Simulation summary

Within ωB97M-V with measured sublimation enthalpies and rev-vdW-DF2's formation energy of the solid, the reaction Cu(P(CH3)3)(acac)(g) + 3 Al(CH3)3(g) → CuAl2(s) + Al(acac)(CH3)2(g) + P(CH3)3(g) + 7/3 CH3CCH(g) + 35/6 H2(g) (acac: acetylacetonate) (remark: this method missed its lab check) is found to have a reaction enthalpy ΔH at T = 298 K of 3.56 eV.
single Re atom on freestanding graphene with a H-terminated four-atom hole (one C and its three neighbours), one H on each of 6 rim atoms was studied in r2SCAN+rVV10 (remark: this method missed its lab check; a lower state that displaces an atom of the sheet isn't counted), where its ΔE at the most stable site vs. bulk Re equals 6.07 eV and its most favorable site energy, adatom on the perfect sheet as reference equals -1.72 eV.
Within DFT-HSE06, the point defect Sb(Ga) in zinc-blende GaAs (F-43m, No. 216) (neutral) (remark: rough, as its electronic state depends on the k-points; the force constants are rough) is found to have a k_stretch(Sb–As) for the 4 nearest As atoms of 5.0 eV/Å².
wurtzite GaN with 16.7% In on the cation sublattice ((0001) film at 0% biaxial strain, one quasi-random Ga40In8N48 cell, single domain) was studied in DFT-PBEsol (remark: not checked against measurements), where its elastic stiffness constant C11 equals 314 GPa, its elastic stiffness constant C12 equals 124 GPa, its elastic stiffness constant C13 equals 94 GPa, its elastic stiffness constant C33 equals 344 GPa and its elastic stiffness constant C44 equals 82 GPa.
a single Si adatom on bare AlN(10-10) was studied in transition-state theory on r2SCAN+rVV10 (remark: this method missed its lab check on barriers; only a scale, as the barrier is under 3 kT), where its hopping rate per path in the easiest direction at 100 °C equals 2.9e+11 s⁻¹, its hopping rate per path in the easiest direction at 250 °C equals 6.3e+11 s⁻¹ and its hopping rate per path in the easiest direction at 400 °C equals 9.6e+11 s⁻¹.
gaseous SbH2F⁺ (doublet, rearranged, cation of: fluorodihydridoantimony) was studied in ωB97X-D3(BJ), where its Sb-H distance (min.) equals 2.312 Å and its R_Sb–F equals 1.857 Å.
Within ωB97M-V//r2SCAN+rVV10, SiMe3Cl adsorbed on hydroxylated β-Ga2O3(010), with 5.8 terminal OH and 5.8 bridging OH per nm² (coverage 0.73 per nm², intact) (remark: not checked against measurements; at best metastable, as a reacted form is lower in r2SCAN+rVV10) is found to have an adsorption energy (negative if bound) of -0.71 eV.
the [Ta(SO4)2(OH)(H2O)3] species in an aqueous medium (dodecahedral, singlet, ligand bound by 4 sulfuryl O; ligand, in any protonation state: sulfate) was studied in ωB97M-V/SMD//B3LYP-D4 with no outer waters, where its lowest Wiberg bond order from Ta to the ligand's sulfuryl O equals 0.50, its highest Wiberg bond order from Ta to the ligand's sulfuryl O equals 0.62, its Ta–OH Wiberg bond index equals 1.02, its lowest Ta–O(H2O) WBI equals 0.39 and its highest WBI among the Ta–H2O bonds equals 0.41.
Within RPBE, cubic Mo (Im-3m, No. 229) (under a constant hydrostatic pressure of 8 GPa, in tension along [100], other stresses relaxed, stress and strain counted from the hydrostatic state) is found to have a σ_true at 1% tensile strain of 3.92 GPa, a σ_true at 2.5% tensile strain of 9.42 GPa, a σ_true at 5% tensile strain of 17.3 GPa, a σ_true at 7.5% tensile strain of 23.6 GPa, a σ_true at 10% tensile strain of 27.9 GPa and a σ_true at 11.2% tensile strain of 29.1 GPa.
Within r2SCAN ΔSCF, an O atom (neighbours Ga at 1.84 Å (which has 4 O), In at 2.21 Å (6 O), In at 2.36 Å (5 O)) in a-In–Ga–Zn–O with cation ratio In:Ga:Zn = 5:1:6 (defect-free, quenched sample 3) (remark: not checked against measurements; a learned potential made the glass) is found to have an O 1s BE shift vs. mean O BE of the defect-free film of -0.05 eV.
the gas-phase dissociative ionization e⁻ + Mo(CNMe) → Mo + CNMe⁺ + 2 e⁻ (CNMe: methyl isocyanide) was studied in B2GP-PLYP-D3(BJ)//ωB97X-D3(BJ) (remark: not checked against measurements; a ground state's spin is unsure; spin-contaminated), where its thermochemical threshold at 0 K equals 11.89 eV.
the surface reaction CHCHCHCC* + O* ⟶ CCHCHCC* + OH* on the Ru(10-11) slab was studied in r2SCAN+rVV10//rev-vdW-DF2 (remark: not checked against measurements), where its energy change of the surface reaction, each species adsorbed on its own equals 0.31 eV.
An O atom (bonded to 1 Ga and 2 Zn; to 1 In, 1 Ga and 2 Zn without the defect; 3.55 Å from the defect) at interstitial H (charge -1; as a hydroxyl; nearest metals Zn at 2.4 Å, Ga at 2.6 Å, Ga at 2.7 Å, Zn at 3.0 Å and Ga at 3.0 Å) in amorphous In-Ga-Zn oxide (In:Ga:Zn = 1:1:2) was studied in DFT-r2SCAN (remark: such values missed their lab check; a learned potential made the glass; metals trap two of the electrons, and in HSE06 such forms are almost never as stable as charge +1), where its ¹⁷O C_Q equals 3.58 MHz and its electric field gradient asymmetry parameter equals 0.89.
Within rev-vdW-DF2, the surface reaction CoH(PF3)4(ads) → Co(PF3)4(ads) + H(ads) on Al/Co-terminated CoAl(110) initially covered with PF3 at 1.9 per nm² (1.6 nm² cell) (remark: the program warned about an electronic state) is found to have a Co–H distance in the transition state, breaking bond of 2.07 Å, a magnitude of the TS imaginary frequency with the slab atoms held fixed of 179 cm-1, a Bader charge on the adsorbate in the transition state (net) of -0.53 e and a ZPE(TS) − ZPE(reactant state) of -0.16 eV.
monoclinic ZrO2 of space group P21/c doped with Al (6.25% of cation sites) and Si (3.12% of cation sites), compensated by vacancies on 1.56% of O sites (stress-free, one quasi-random Zr29Al2SiO63 cell) was studied in r2SCAN+rVV10 (remark: the monoclinic phase is strongly distorted), where its monoclinic angle equals 98.8 ° and its crystal volume per cation-sublattice site equals 34.70 Å3.
Pd on Si's site next to interstitial H in diamond cubic Si (Fd-3m) (net spin 1 μB at charge 0 and 0 μB at charge -1) was studied in DFT-r2SCAN (remark: the spin is unsure; such values missed their lab check), where its relaxation energy in charge state 0, from the equilibrium geometry of charge state -1 equals 0.14 eV and its relaxation energy in charge state -1, from the equilibrium geometry of charge state 0 equals 0.14 eV.
The point defect I(Te) in rhombohedral GeTe was studied in r2SCAN+rVV10 with HSE06 band edges + a hydrogenic model with r2SCAN's band mass (remark: spin-orbit coupling matters here, and is left out; this method missed its lab check), where its transition level ε(+1/0) measured from the VBM equals 0.72 eV and its transition level ε(+1/0) measured down from the CBM equals 0.00 eV.
Within r2SCAN+rVV10, the reaction Ta(NMe2)5 → C10H29N5Ta* + H* (by C-H scission; Ta(NMe2)5 = pentakis(dimethylamido)tantalum) on W(110) (clean surface) (1.13 nm² cell) (remark: not checked against measurements) is found to have a reaction energy before product desorption, relative to the separated reactants, with the surface annealed of -3.62 eV.
Within optB86b-vdW on r2SCAN geometries, the point defect Cu(Os) in hexagonal Os (P63/mmc, No. 194) (remark: not checked against measurements) is found to have a Cu defect formation energy (reference: elemental bulk Cu) of 1.37 eV.
the polar Pca2₁ phase of HfO2 with 6.25 cat.% Al and compensating vacancies on 1.56% of O sites (stress-free, one quasi-random Hf30Al2O63 cell, uniform polarization reversal through the tetragonal structure) was studied in DFT-r2SCAN (remark: not checked against measurements; the tetragonal structure is distorted), where its energy barrier to polarisation reversal, ΔEb equals 55.8 meV per formula unit, its energy of the switched state relative to the initial state, with the dopant sites unchanged equals 36.4 meV per formula unit and its half the switched polarization along c equals 41.9 μC/cm2.
Within ωB97M-V//r2SCAN+rVV10, HCOOH/a-InGaZnO4, clean amorphous surface (coverage 0.86 per nm², intact) (remark: not checked against measurements; one small patch, and a learned potential made the glass; at best metastable, as a reacted form is lower in r2SCAN+rVV10) is found to have an adsorption energy (negative if bound) of -1.43 eV.
a single Cu adatom on bare α-Al2O3(0001) was studied in transition-state theory on PBEsol with r2SCAN+rVV10's prefactor (remark: the same calculation in r2SCAN+rVV10 missed its lab check on barriers), where its hopping rate per path in the easiest direction at 25 °C equals 2.5e+08 s⁻¹, its hopping rate per path in the easiest direction at 100 °C equals 1.5e+09 s⁻¹, its hopping rate per path in the easiest direction at 250 °C equals 1.1e+10 s⁻¹ and its hopping rate per path in the easiest direction at 400 °C equals 3.5e+10 s⁻¹.
the third intermediate in the aqueous cleavage of the Si-O bond of SiF3-OSi(OH)2F (a cluster model of SiO2) by H3PO4 (3 further explicit waters, etchant at 1 mol/L, associative path; at this point: adduct) was studied in ωB97M-V/SMD//B3LYP-D4, where its Si–O(leaving group) Wiberg bond index equals 0.38, its IAO partial charge of the central Si equals 1.98 e and its charge of the departing O atom in the intrinsic atomic orbital basis equals -0.86 e.
Within r2SCAN+rVV10, monoclinic (P21/c) HfO2 with Sc on 3.12% of the cation sites and F on 1.56% of the anion sites (stress-free, one quasi-random Hf31ScO63F cell) is found to have a F effective coordination number of 2.9 and a mean bond distance of F to its bonded neighbours of 2.178 Å.
The point defect S(O) in monoclinic ZrO2 (P21/c, No. 14) (on the O site with 3 Zr neighbours at a mean 2.09 Å, net spin 1 μB at charge +1 and 0 μB at charge 0) was studied in DFT-r2SCAN (remark: it has rearranged away from the named sites; one charge is never the lowest (negative U); such barriers missed their lab check, and real ones can be far lower), where its classical barrier to electron trapping by the defect in charge state +1, from configuration-coordinate curves equals 0.74 eV and its activation barrier for capture of an electron at charge +1, Marcus model equals 1.19 eV.
Within DFT-r2SCAN, O-deficient site (V_O) with 2 H added, close to the a-HfO2/a-InGa3Zn2O8 interface (1.4 Å into the amorphous InGa3Zn2O8 from interface 1) (remark: one site in one model; one charge is only metastable; the glass itself may hold the carrier; the passivant doesn't stay bonded at the defect; includes a wider rearrangement of the stack; the same calculation in HSE06 missed its lab check) is found to have a defect level (+4/+2) above EV of a-InGa3Zn2O8 of 2.28 eV.
Within ωB97X-D3(BJ), gaseous IrCl3⁺ (doublet, cation of: iridium trichloride) (remark: a ground state's spin is unsure) is found to have a ZPVE of 0.102 eV.
The point defect Cu(Al) in trigonal Cu2Al3 (P-3m1, No. 164) (the 1a Al site) was studied in r2SCAN + defect scattering theory (remark: not checked against measurements), where its average residual resistivity per at.% over crystal directions, dilute limit equals 4.61 μΩ cm per at.%, its specific residual resistivity along the a axis (dilute limit) equals 3.65 μΩ cm per at.% and its c-axis residual resistivity per atomic percent in the dilute limit equals 6.53 μΩ cm per at.%.
the reaction TiCpCl2* → TiCl2* + (Cp)* on Al-terminated γ-TiAl(110) was studied in optB88-vdW//rev-vdW-DF2 (remark: the same calculation in rev-vdW-DF2 missed its lab check), where its activation energy (Ea) relative to the adsorbed reactant state equals 1.35 eV.
the aqueous oxidation of the Si-Si bond of Si(OSiH3)(SiH3)2-SiH3 (a cluster model of silicon under its native oxide) by HO2⁻ (3 further explicit waters, etchant at 1 mol/L, multistep oxidation) was studied in ωB97M-V/SMD//B3LYP-D4 (remark: this method missed its lab check), where its electronic energy of the post-reaction complex with respect to the separated reactants equals -585.8 kJ mol⁻¹.
Within ωB97M-V//ωB97X-D3(BJ), gaseous AlH2(CF3) (name: dihydrido(trifluoromethyl)aluminium) is found to have an Al 3p weight in the excess-electron MO of the relaxed anion of 71 %, an Al 3s weight in the excess-electron MO of the relaxed anion of 14 %, a H 1s weight in the excess-electron MO of the relaxed anion of 6 %, an excess-electron MO fraction outside the free atoms' occupied AO shells (optimized anion) of 5 % and an excess-electron orbital RMS radius (optimised anion) of 2.0 Å.
the gas-phase dissociation Ru(EtCp)(CO) → Ru(EtCp) + CO was studied in ωB97M-V//ωB97X-D3(BJ) (remark: not checked against measurements; far from the other functionals), where its ΔE_diss(0 K) equals 2.22 eV.